Simulation summary

formula  system  theory  remark  longest C-C bond length within the adsorbate [Å]
Co(Me-amd)2 adsorbed on Co/Si-terminated CoSi(100) precovered with 3.8 I per nm²  1.56 nm² cell, Me-amd: N,N'-dimethylacetamidinate  rev-vdW-DF2  the search may have missed a lower arrangement of the layer  1.51